## antimony adatom on ruthenium (0001)
RPBE results
remark: the same calculation in r2SCAN+rVV10 missed its lab check on barriers
activation energy for adatom hopping along the easiest direction: 0.147 eV

## fluorine adatom on copper (110)
r²SCAN+rVV10 results
remark: this method missed its lab check on barriers
activation energy for adatom hopping along the easiest direction: 0.364 eV

## titanium adatom on tungsten (110)
PBEsol results
remark: the same calculation in r2SCAN+rVV10 missed its lab check on barriers
activation energy for adatom hopping along the easiest direction: 0.480 eV